Simulation summary

Cl6 Hf1 K1 Rb1 (F-43m) by PBE → volume 30.8 Å³/atom
InAl2Sb3 (P3m1), neutral Sb-on-In antisite, 24-atom cell by LDA → computed gap between filled and empty levels 0.039 eV